Simulation summary

PbBr₂ (P6₃mc, hexagonal), neutral Pb vacancy, 24-atom host supercell, Br-rich regime by PET-OMat-S (machine-learned potential) (remark: doubtful: it includes the strain energy of another functional's geometry) => formation energy 0.64 eV
NiMg (Pm-3m), (110) surface, 6.4 Å film by r²SCAN+rVV10 => work function 4.22 eV
TiLa₂MgO₆(11-20) surface (R-3, rhombohedral), d_slab = 11.1 Å by DFT-PBEsol => calculated band gap 3.19 eV
Zn₂CdSe₃ (P3m1, trigonal), substitutional Ga on the Cd site (site 2 of 2), substituted fraction x = 1/6 by DFT-r2SCAN => lattice constant a 4.084 Å, lattice constant c 20.45 Å, mean distance from the doped site to its 4 nearest neighbours 2.547 Å, change in volume per atom -0.281 %
Ag₆CuLiO₄ (C2, monoclinic), substitutional N on the O site, substituted fraction x = 1/8 by LDA+U => net spin moment of the cell 1 μB, largest spin moment on one atom 0.346 μB
Hf₃Sb₂S₃(10-10) surface (P-62m, hexagonal), d_slab = 12.5 Å by DFT-r2SCAN (remark: doubtful: it includes the strain energy of another functional's geometry) => surface energy 1.12 J/m2
2H-MoTe₂, 2D sheet, 3-layer-thick film by DFT-r2SCAN (remark: doubtful) => hole mass (harmonic mean over directions) 1.812 m_e
Cu3Au-type Zn₃Ti(1 1 1) surface, d_slab = 4.5 Å by DFT-PBEsol => mean distance to the nearest neighbour 2.566 Å, distance between the film's outermost nuclei 2.629 Å, shortest distance between two atoms 2.564 Å
Ni₅Hf (F-43m, cubic), neutral C interstitial, 24-atom host supercell by DFT-PBEsol => density of states within about 0.4 eV of the Fermi level 0.940 states/eV per atom
ScNbSi2 (Pmn21), (110) surface, 9.8 Å film by AM05 => work function 4.06 eV
Zn₅CdS₃Te₃ (P3m1, trigonal), neutral Zn vacancy (site 5 of 5), 36 atoms per supercell, pure elements as reference by MACE-MPA-0 (machine-learned potential) => formation energy 2.11 eV
TaHf₃Se₇Te (P3m1, trigonal), substitutional Nb on the Ta site, substituted fraction x = 1/4 by rVV10 => density of states within about 0.4 eV of the Fermi level 0.295 states/eV per atom